Simulation summary

compound & space group & method & In s-orbital character of the CBM [%] \\
\hline
Ba2In2O5 & Ima2 & r²SCAN & 34.5 \\